We ran r²SCAN on the Hf-Ti-In compound Hf2TiIn (P4/mmm) and found that its Ti spin moment magnitude (with SOC) is 1.39 Bohr magnetons.